Computed values

When monolayer GaSe-type InS on a polar monolayer of α-In2Se3-type Ga2Se3 (1×1 on 1×1 cells, the polar layer strained to fit, the polar layer's dipole away from GaSe-type InS, which lies on its sixfold side) is calculated with rev-vdW-DF2 (remark: not checked against measurements; sensitive to the choice of valence shells), the interlayer BE is 16.90 meV/Å^2 and the interlayer distance between facing atomic planes is 2.940 Å.
When a bilayer of WSiGeN4 (N-Si-N-W-N-Ge-N from the bottom) on WSiGeN4 (N-Ge-N-W-N-Si-N from the bottom) sliding from AbBcBbA BaAcAaB to AbBcBbA CbBaBbC stacking (sites lettered from the bottom, anions in capitals) is calculated with rev-vdW-DF2 (remark: not checked against measurements; this method probably binds layers somewhat too strongly), the interlayer binding energy (in AbBcBbA BaAcAaB stacking) is 26.85 meV/Å², the sliding barrier (out of AbBcBbA BaAcAaB stacking) is 49.52 meV per unit cell, the sliding barrier per area (out of AbBcBbA BaAcAaB stacking) is 6.531 meV/Å² and the sliding barrier (out of AbBcBbA CbBaBbC stacking) is 0.43 meV per unit cell.